Calculations on the gas-phase dissociative ionization e⁻ + VCl3(OSiMe3) → VCl3 + OSiMe3⁺ (rearranged) + 2 e⁻ with r2SCAN-D4//ωB97X-D3(BJ) (remark: not checked against measurements) yield a thermochemical threshold Eth(0 K) of 10.37 eV. With CCSD(T)//ωB97X-D3(BJ), we obtain for the gas-phase dissociative ionization e⁻ + HfCpBr2 → HfBr2 + Cp⁺ + 2 e⁻ (remark: not checked against measurements) a thermochemical threshold Eth(0 K) of 13.09 eV. With PBE0-D3(BJ)//ωB97X-D3(BJ), we obtain for the gas-phase dissociative ionization e⁻ + NbF5(OMe2) → NbF5⁺ + Me2O + 2 e⁻ (remark: not checked against measurements) a thermochemical threshold Eth(0 K) of 14.03 eV. With CCSD(T)//ωB97X-D3(BJ), we obtain for the gas-phase dissociative electron attachment e⁻ + Si(OMe)2(OiPr) → Si(OMe)2 + OiPr⁻ (remark: not checked against measurements) a thermochemical threshold Eth(0 K) of 1.11 eV.